At the DFT (r2SCAN) level, KNaLi4O3 (space group I4mm) shows a volume of 10.6 Å³ per atom. According to DFT-PBE, Ir2Sb (space group Fd-3m) has a volume of 18.1 Å³ per atom. According to vdW-DF3-opt2, HgW2Te4 (space group Pm) has a volume of 28.1 Å³ per atom. According to r2SCAN+rVV10, KIn3S4 (space group I422) has a volume of 24.8 Å³ per atom.